First-principles data

## bare α-Al2O3 (0001) substrate, surface Al atom (bonded to 3 O, and to C of the adsorbate; 0.4 Å above the adsorbate-free surface's top heavy atom) beside intact adsorbed ZrCp(NMe2)3, coverage 0.73 per nm²
PBEsol ΔSCF on r2SCAN+rVV10 geometries results
remark: its lab check passed, but had no case like this; partly dissociated, with a bond stretched by over 18%; its calibration, in a metal, may not carry over; at best metastable, as a reacted form is lower
Al 2p3/2 binding energy (referenced to the vacuum level of the adsorbate-free surface, calibrated to one measured line): 78.15 eV